{"compound": "gallium(III) nitride (GaN)", "system": "F-vacancy pair (F_N–V_Ga), in its lowest form at each charge", "method": "DFT (r2SCAN)", "remark": "not checked against measurements", "lowest principal value of the elastic dipole tensor for q = -1, EF = E_VBM (positive = expansive) [eV]": 4.3, "middle of the three eigenvalues of the elastic dipole P, charge state q = -1, Fermi level pinned at the VBM, P > 0 for expansion [eV]": 4.5, "most positive principal value of the elastic dipole tensor for charge state -1, Fermi level pinned at the VBM (positive for an expansive defect) [eV]": 6.2}